{"compound": "GeBi6Te10", "space_group": "R-3m", "system": "-2.4% biaxial strain in the (0001) plane", "method": "r²SCAN+D3(BJ)", "lattice constant a [Å]": 4.262, "c-axis lattice parameter [Å]": 107.5, "mass per unit volume [g/cc]": 7.669, "mean distance to the closest neighbouring atom [Å]": 3.045, "min. Bi–1NN distance [Å]": 3.032, "distance from bismuth to the furthest atom in its first coordination sphere [Å]": 3.249, "lab value": "unstrained GeBi6Te10 (trigonal, R-3m): a = 4.357, c = 101.911 Å (XRD), density = 7.769 g/cm³ (from X-ray cell)"}